| crystal | space group | case | method | remark | result |
|---|---|---|---|---|---|
| polar orthorhombic hafnium oxide | Pca2₁ | aluminum incorporated on the hafnium sublattice (AlHf), spin state with total moment 2 μB for defect charge +1 and 1 μB for defect charge 0 | HISS | the same atoms are lower as another defect; such values missed their lab check | vertical emission energy for radiative electron capture at charge state +1 4.47 eV; optical ionization energy (vertical) for hole detrapping from charge +1 2.50 eV |
| β-gallium oxide | - | molybdenum incorporated on the gallium sublattice (MoGa), 6-coordinate Ga site, mean Ga–O bond length 2.00 Å, spin-only moments 1 μB (charge +2) and 2 μB (charge +1) | HISS | the host also self-traps holes; such values missed their lab check | vertical PL energy, valence band hole captured by the defect at q = +1 1.29 eV; optical ionization energy (vertical) for hole detrapping from charge +2 3.52 eV |
| α-quartz silica | - | defect pair of fluorine incorporated on the oxygen sublattice and magnesium incorporated on the silicon sublattice (FO–MgSi), spin state with total moment 1 μB for defect charge 0 and 0 μB for defect charge -1 | HISS | such values missed their lab check | vertical emission energy for radiative electron capture at charge state 0 4.74 eV; vertical excitation energy from the defect level to the CBM, initial charge state -1 7.82 eV; vertical PL energy, valence band hole captured by the defect at q = -1 1.16 eV; optical ionization energy (vertical) for hole detrapping from charge 0 4.23 eV |
| zincblende gallium arsenide | - | nitrogen at an interstitial site (Nᵢ), overall spin moment 0 μB when the defect charge is +1, 1 μB when it is 0, metastable arrangement when it is +1 | HISS | such values missed their lab check | vertical emission energy for radiative electron capture at charge state +1 1.55 eV; optical ionization energy (vertical) for hole detrapping from charge +1 0.17 eV |